Compound  Case  Method  Remark  Adsorption energy with surface reaction, referenced to the gas-phase molecule (exothermic negative) [eV]
SiMe2Cl2 adsorbed on bare monoclinic ZrO2(-111)  coverage 0.75 per nm², reacted: split into SiC2H6Cl (on O and Zr) and Cl (on Zr), 1 Si-Cl bond opened  RPBE-D3//r2SCAN+rVV10  not checked against measurements; other products may be lower  -2.11